Calculated properties

TiNb3C2 (P3m1, No. 156) / DFT-r2SCAN / average DOS within approximately ±0.2 eV of the Fermi level: 0.643 states/eV per atom / isotropically averaged Drude plasma energy: 3.091 eV / Drude plasma frequency for light polarized in the basal plane: 3.120 eV / intraband plasma energy for polarisation parallel to the c axis: 3.034 eV / mean ρ0 × λ over crystal directions: 14.72 10⁻¹⁶ Ω m² / in-plane ρλ product: 14.54 10⁻¹⁶ Ω m²